First-principles data

| Formula | Symmetry | System | Theory | Remark | Result |
|---|---|---|---|---|---|
| O vacancy near the interface of HfO2/SiO2 on Si(001) | - | 2.7 Å into the amorphous SiO2 from interface 2, the first interface of SiO2 with HfO2, at a site bonded to 2 Si, Fermi level at the VBM of Si, against O2 molecules | HISS | one site in one model; not checked against measurements | formation energy of the 0 charge state 5.75 eV |
| (0001) face of ruthenium with 25% of its hcp hollows filled by oxygen in a 2×2 superstructure | - | C atom (in C7H5O2Ru; bonded to O and Ru, and to 3 Ru of the surface; one of 2 alike) of reacted RuCpEt(CO)2 (split into C7H5O2Ru (on Ru) and C2H5 (on Ru)), coverage 0.99 per nm² | PBEsol ΔSCF on r2SCAN+rVV10 geometries | its lab check passed, but had no case like this; other products may be lower | C 1s binding energy (referenced to the Fermi level, calibrated to one measured line) 285.74 eV |
| a free-standing (001) film of 6 cation layers cut from anatase (I41/amd) TiO2 | - | 2×2 cell, with 3 NH3 taken up on each face per 57 Å² cell | r2SCAN+rVV10 | not checked against measurements; sensitive to the arrangement of H | absolute vacuum-level difference between the two surfaces 0.57 eV; ionisation potential shift relative to the clean slab (measured from the bulk valence band maximum, averaged over the two faces) -1.92 eV |
| the gas-phase insertion TaF5 + SiF2 → Ta(SiF3)F4 | - | - | collision theory for hard spheres 5 Å across | not checked against measurements; no saddle was found, and the real rate may be far lower; may be far slower at low pressure | upper bound on log10(k∞/cm³ molecule⁻¹ s⁻¹) at 100 °C -9.5; upper bound on log10(k∞/cm³ molecule⁻¹ s⁻¹) at 200 °C -9.5; upper bound on log10(k∞/cm³ molecule⁻¹ s⁻¹) at 300 °C -9.4; upper bound on log10(k∞/cm³ molecule⁻¹ s⁻¹) at 400 °C -9.4 |
| an isolated pair of neutral Ba and Pb atoms | - | lowest electronic state found, classical scattering by the repulsive part of the potential, Pb striking Ba at rest, by laboratory energy | scalar-relativistic r2SCAN | not checked against measurements | nuclear stopping cross-section Sn(E) at E = 251 eV 783 eV Å²; nuclear stopping cross-section Sn(E) at E = 753 eV 1490 eV Å²; nuclear stopping cross-section Sn(E) at E = 2509 eV 2870 eV Å²; nuclear stopping cross-section Sn(E) at E = 7526 eV 4790 eV Å² |
| dissociation of adsorbed Ta(CH3)(NH2)Cl2 to adsorbed Ta(NH2)Cl2 and CH3 on N-terminated ε-TaN(10-11) | - | - | harmonic transition-state theory on rev-vdW-DF2 | this method missed its lab check on barriers; the barrier may be too low, as DFT didn't follow the whole path | log10(kf/s⁻¹) at 200 °C 6.9; log10(kf/s⁻¹) at 300 °C 8.0; log10(kf/s⁻¹) at 400 °C 8.8; log10 kb (s⁻¹ per site, unit coverages) at 300 °C 3.7 |
| wurtzite GaN | - | Cu atom occupying a Ga lattice site, charge 0, spin 1, about Cs symmetry, nucleus: Ga with 4 N at 1.94 to 1.96 Å, 3.18 Å from the atom with the most spin | r2SCAN on HSE06 geometries | the isotropic part lacks core polarization; in a test radical the isotropic part was over 25% off the all-electron value | ⁶⁹Ga isotropic hyperfine coupling -20.9 MHz; ⁶⁹Ga anisotropic hyperfine parameter b (A∥ = a + 2b) 1.48 MHz |
| 2H-WSe2 | P6_3/mmc | As atom occupying a W lattice site | r2SCAN+rVV10 with HSE06 band edges | this method missed its lab check on levels | ZPL of the conduction-band-to-defect transition (initial charge state 0) 0.93 eV; Franck–Condon relaxation energy on electron trapping by the 0 charge state 0.02 eV; spectral width of the emission at T = 300 K (e⁻ capture, initial q = 0) 0.08 eV |
| N2H4* + Br* -> NH2NH* + HBr* on Mo (321) | - | - | harmonic transition-state theory on rev-vdW-DF2 | this method missed its lab check on barriers; a lower path, on which other bonds change too, may exist | base-10 logarithm of the per-site forward rate constant in s⁻¹ at 200 °C and unit coverages -6.6; base-10 logarithm of the per-site forward rate constant in s⁻¹ at 300 °C and unit coverages -3.1; base-10 logarithm of the per-site forward rate constant in s⁻¹ at 400 °C and unit coverages -0.7; log10 kb (s⁻¹ per site, unit coverages) at 300 °C 9.6 |
| amorphous InGaZnO4 of low density (5.24 g/cm³) | - | O atom (bonded to 1 In, 1 Ga and 2 Zn; 3.17 Å from the defect) at an O vacancy holding one H (charge -1; as H on metal; the missing O was bonded to 2 In and 1 Zn; nearest metals In at 1.6 Å, In at 1.8 Å, Zn at 2.2 Å, Zn at 2.6 Å and In at 3.4 Å) | LAK on r2SCAN geometries | such values missed their lab check; a learned potential made the glass; metals trap two of the electrons, and in HSE06 such forms are almost never as stable as charge +1 | electric quadrupole coupling constant C_Q of the O-17 nucleus 2.96 MHz |
| tetragonal (P42/nmc) Hf0.5Zr0.5O2 with Sn on 37.5% of the cation sites | - | stress-free, one quasi-random Sn12Hf10Zr10O64 cell | HSE06 on r2SCAN+rVV10 geometries | not checked against measurements | calculated band gap Eg (counting any defect levels) 4.89 eV |
| atomic O adsorbed on fluorinated monoclinic ZrO2(001), with 7.5 bridging F per nm² | - | coverage 0.93 per nm² | r2SCAN+rVV10 | - | adsorbate net charge from Bader analysis -0.63 e; VL shift upon adsorption 0.01 eV; absolute value of the Hirshfeld magnetic moment on the adsorbate 0.00 μ_B |